When triclinic C19H11Br2NO (#2) is calculated with r2SCAN+rVV10, the occupation n_2p per C atom is 2.8, the occupied C 2p band centre relative to the VBM is -5.02 eV, the occupation n_1s per H atom is 0.7, the occupied H 1s band centre relative to the VBM is -6.03 eV, the occupation n_2p per O atom is 4.6 and the occupied O 2p band centre relative to the VBM is -3.65 eV. We ran r²SCAN on orthorhombic Hf2MnCo6 (#69) and found that its occupation n_5d per Hf atom is 3.2, its centroid of the occupied Hf 5d PDOS (E_F = 0) is -2.68 eV, its occupation n_3d per Mn atom is 5.8, its centroid of the occupied Mn 3d PDOS (E_F = 0) is -2.45 eV, its occupation n_3d per Co atom is 7.8 and its centroid of the occupied Co 3d PDOS (E_F = 0) is -2.64 eV. We ran r²SCAN on orthorhombic Zr2GaSi (#38) and found that its occupation n_4d per Zr atom is 3.1, its centroid of the occupied Zr 4d PDOS (E_F = 0) is -1.88 eV, its occupation n_4s per Ga atom is 1.1, its centroid of the occupied Ga 4s PDOS (E_F = 0) is -6.94 eV, its occupation n_4p per Ga atom is 2.4 and its centroid of the occupied Ga 4p PDOS (E_F = 0) is -2.83 eV. When rhombohedral Cs3Er2Br9 (#167) is calculated with r2SCAN+rVV10, the occupation n_5p per Cs atom is 6.0, the occupied Cs 5p band centre relative to the VBM is -6.53 eV, the occupation n_5d per Er atom is 1.8, the occupation n_4p per Br atom is 5.5 and the occupied Br 4p band centre relative to the VBM is -1.20 eV. When cubic CsNa4Ag3F12 (#204) is calculated with r²SCAN, the occupation n_5p per Cs atom is 5.9, the centroid of the occupied Cs 5p PDOS (E_F = 0) is -6.02 eV, the occupation n_4d per Ag atom is 9.0, the centroid of the occupied Ag 4d PDOS (E_F = 0) is -3.35 eV, the occupation n_2p per F atom is 5.6 and the centroid of the occupied F 2p PDOS (E_F = 0) is -3.20 eV. When AgHgVO4 (C2) is calculated with r²SCAN, the occupation n_2p per O atom is 4.9 and the occupied O 2p band centre relative to the VBM is -3.19 eV. We ran r²SCAN on tetragonal Ti2Pd2Zn (#127) and found that its occupation n_3d per Ti atom is 2.9, its centroid of the occupied Ti 3d PDOS (E_F = 0) is -1.99 eV, its occupation n_4d per Pd atom is 9.2, its centroid of the occupied Pd 4d PDOS (E_F = 0) is -4.19 eV, its occupation n_3d per Zn atom is 10 and its centroid of the occupied Zn 3d PDOS (E_F = 0) is -7.11 eV. We ran r2SCAN+U on triclinic Mn3Cr2Ti(PO4)6 (#1) and found that its occupation n_3d per Mn atom is 5.0, its occupied Mn 3d band centre relative to the VBM is -3.64 eV, its occupation n_3d per Cr atom is 4.0, its occupied Cr 3d band centre relative to the VBM is -4.05 eV, its occupation n_3d per Ti atom is 1.9 and its occupied Ti 3d band centre relative to the VBM is -5.73 eV. We ran r²SCAN on monoclinic Mg17MnAl11 (#8) and found that its occupation n_3d per Mn atom is 5.7, its centroid of the occupied Mn 3d PDOS (E_F = 0) is -3.07 eV, its occupation n_3p per Al atom is 3.1 and its centroid of the occupied Al 3p PDOS (E_F = 0) is -3.15 eV. When Ra2MgPuO6 (Fm-3m) is calculated with r2SCAN+U, the occupation n_6d per Pu atom is 1.8, the occupied Pu 6d band centre relative to the VBM is -3.66 eV, the occupation n_5f per Pu atom is 4.7, the occupied Pu 5f band centre relative to the VBM is -2.12 eV, the occupation n_2p per O atom is 4.9 and the occupied O 2p band centre relative to the VBM is -2.31 eV. When triclinic Ba8In3 (#2) is calculated with r²SCAN, the occupation n_5p per Ba atom is 6.0, the centroid of the occupied Ba 5p PDOS (E_F = 0) is -14.57 eV, the occupation n_5s per In atom is 1.7, the centroid of the occupied In 5s PDOS (E_F = 0) is -4.86 eV, the occupation n_5p per In atom is 3.6 and the centroid of the occupied In 5p PDOS (E_F = 0) is -0.84 eV. When monoclinic Ba2SbO2SI (#11) is calculated with r2SCAN+rVV10, the occupation n_2p per O atom is 5.2, the occupied O 2p band centre relative to the VBM is -2.39 eV, the occupation n_3p per S atom is 5.1, the occupied S 3p band centre relative to the VBM is -1.25 eV, the occupation n_5p per I atom is 5.7 and the occupied I 5p band centre relative to the VBM is -1.58 eV. We ran r²SCAN on trigonal SrZnPdF6 (#149) and found that its occupation n_3d per Zn atom is 10, its occupied Zn 3d band centre relative to the VBM is -3.87 eV, its occupation n_4d per Pd atom is 8.3, its occupied Pd 4d band centre relative to the VBM is -1.53 eV, its occupation n_2p per F atom is 5.7 and its occupied F 2p band centre relative to the VBM is -3.60 eV. When tetragonal Pu2NiSb4 (#115) is calculated with r2SCAN+rVV10, the occupation n_6d per Pu atom is 2.7, the occupation n_5f per Pu atom is 5.3, the centroid of the occupied Pu 5f PDOS (E_F = 0) is -1.15 eV, the occupation n_3d per Ni atom is 8.9, the centroid of the occupied Ni 3d PDOS (E_F = 0) is -1.91 eV and the occupation n_5s per Sb atom is 1.5. When orthorhombic Rb2NaPbBr5 (#36) is calculated with r2SCAN+rVV10, the occupation n_4p per Rb atom is 6.0, the occupied Rb 4p band centre relative to the VBM is -9.16 eV, the occupation n_6s per Pb atom is 2.0, the occupied Pb 6s band centre relative to the VBM is -6.28 eV, the occupation n_6p per Pb atom is 1.4 and the occupation n_4p per Br atom is 5.6. When rhombohedral RbCuCl2 (#166) is calculated with r2SCAN+rVV10, the occupation n_4p per Rb atom is 6.0, the occupied Rb 4p band centre relative to the VBM is -9.85 eV, the occupation n_3d per Cu atom is 9.7, the occupied Cu 3d band centre relative to the VBM is -0.35 eV, the occupation n_3p per Cl atom is 5.7 and the occupied Cl 3p band centre relative to the VBM is -2.89 eV.